{"formula": "Na3LiO2", "sg": "Pn-3m", "xc": "GGA-PBEsol", "remark": "doubtful: the cell and its end members may not have kept one structure", "ΔE_mix vs. Fm-3m Li2O and Fm-3m Na2O [meV/atom]": 91.40}